Q: What does DFT (PBEsol) give for a Mn interstitial in corundum (aluminum oxide) (in the lowest form on its migration path) (remark: a rival form or path lies close; not checked against measurements)?
A: The defect relaxation volume in charge state +1 at E$_F$ = E$_{VBM}$ is 9.2 Å^3 and the relaxation volume for q = +1, E$_F$ at the CBM is 17.4 Å^3.